DFT results

At the GGA-PBE level, the neutral point defect N_C in Hf4CN3 (Pm-3m) (32-atom cell, from the pure elements) shows a defect formation energy of -1.22 eV.
According to GGA-PBE, the neutral point defect Va_N in B1 ScN (54-atom cell, Sc-rich) has a defect formation energy of -0.73 eV.
At the GGA-PBEsol level, the neutral point defect Va_Ga (next to 3 As and 1 P) in Ga4N2PAs (P3m1) (32-atom cell, from the pure elements) (remark: doubtful: it includes the strain energy of another functional's geometry) shows a defect formation energy of 0.95 eV.
According to PET-OMAD-S (machine-learned potential), the neutral point defect Va_Se in TaMoS2Se2 (P-6m2) (24-atom cell, from the pure elements) (remark: doubtful: it includes the strain energy of another functional's geometry) has a defect formation energy of 3.15 eV.
At the SevenNet-l3i5 (machine-learned potential) level, the neutral point defect Va_Mg in CdI2-type MgCl2 (27-atom cell, Cl-rich) (remark: doubtful: it includes the strain energy of another functional's geometry) shows a defect formation energy of 1.69 eV.
According to GGA-PBEsol, the neutral point defect Va_Ru in Ru (36-atom cell, from the pure elements) (remark: doubtful) has a defect formation energy of 3.06 eV.
At the r2SCAN meta-GGA level, the neutral point defect Pt_i in PtNi3Ge2Si2 (Pm) (32-atom cell, from the pure elements) (remark: doubtful: it includes the strain energy of another functional's geometry) shows a defect formation energy of -0.13 eV.
At the RPBE level, the neutral point defect Va_Al (site 2 of 2) in ScAl2InO6 (R3) (40-atom cell, from the pure elements) (remark: doubtful: it includes the strain energy of another functional's geometry) shows a defect formation energy of 11.73 eV.
According to GGA-PBEsol, the neutral point defect Ge_Si (6-fold site) in GeSi2N4 (R3m) (28-atom cell, from the pure elements) has a defect formation energy of 2.79 eV.
At the PET-OMAD-S (machine-learned potential) level, the neutral point defect Ge_Pt (site 5 of 6) in Pt8Ge3Si5 (Cm) (32-atom cell, from the pure elements) shows a defect formation energy of 2.60 eV.
At the MACE-MPA-0 (machine-learned potential) level, a neutral B interstitial in AlB2-type NbB2 (P6/mmm) (24-atom cell, Nb-rich) shows a defect formation energy of 6.38 eV.
At the PBE+D3 level, a neutral O vacancy (site 4 of 4) in GeSi3O8 (C2) (24-atom cell, from the pure elements) (remark: doubtful: it includes the strain energy of another functional's geometry) shows a defect formation energy of 4.98 eV.
According to optB88-vdW, the neutral point defect Va_O in ZrSiO (P4/nmm) (24-atom cell, from the pure elements) (remark: doubtful: it includes the strain energy of another functional's geometry) has a defect formation energy of 5.89 eV.
At the SevenNet-0 (machine-learned potential) level, the neutral point defect Sc_Y (site 2 of 2) in Y2ScInN4 (R3m) (32-atom cell, from the pure elements) shows a defect formation energy of -0.40 eV.
At the SevenNet-l3i5+D3(BJ) (machine-learned potential) level, the neutral point defect Va_Hf in a sheet of HfSSe (36-atom cell, from the pure elements) shows a defect formation energy of 7.49 eV.
At the GGA-PBE level, the neutral point defect Cu_i in 6H-SiC (48-atom cell, Si-rich) shows a defect formation energy of 5.90 eV.
At the r2SCAN meta-GGA level, a neutral Zn-on-Mg antisite (site 2 of 2) in Mg4ZnO5 (R-3m) (40-atom cell, from the pure elements) shows a defect formation energy of 2.94 eV.
According to GGA-PBE, the neutral point defect Va_O in low quartz (SiO2) (27-atom cell, O-rich) has a defect formation energy of 5.29 eV.
According to GGA-PBEsol, a neutral P vacancy in NbP (I41md) (36-atom cell, Nb-rich) (remark: doubtful: it includes the strain energy of another functional's geometry) has a defect formation energy of 2.20 eV.
According to DFT-LDA, the neutral point defect Va_Ga (4-fold site) in Ga2CS (R3m) (28-atom cell, from the pure elements) has a defect formation energy of 3.28 eV.
According to PET-MAD-S 1.6+D3(BJ) (machine-learned potential), the neutral point defect Xe_i in NaCuSe (P4/nmm) (24-atom cell, from the pure elements) has a defect formation energy of 5.69 eV.
At the GGA-PBEsol level, the neutral point defect P_In in InP (32-atom cell, In-rich) shows a defect formation energy of 2.73 eV.
At the PW91 level, the neutral point defect Va_Ti in cubic TiC (32-atom cell, Ti-rich) (remark: doubtful: it includes the strain energy of another functional's geometry) shows a defect formation energy of 8.70 eV.
At the r2SCAN meta-GGA level, a neutral N vacancy (site 2 of 8) in Ge3Si3N8 (Pm) (28-atom cell, from the pure elements) shows a defect formation energy of 3.71 eV.